Computed values

formula & space group & system & functional & remark & top zone-centre optical mode [cm^-1] \\
\hline
CSe₂ & No. 64 & at 6 GPa & r2SCAN+D3(BJ) & without LO-TO splitting & 1310 \\
RhAgCu₂ & No. 225 & - & PET-MAD-S 1.6 (machine-learned potential) & without LO-TO splitting & 209 \\
chalcopyrite MgSiAs₂ & - & +0.8% biaxial strain in the (100) plane & PBEsol & without LO-TO splitting & 386 \\
BaZn₂O₃ & No. 71 & - & MACE-MPA-0 (machine-learned potential) & without LO-TO splitting & 481 \\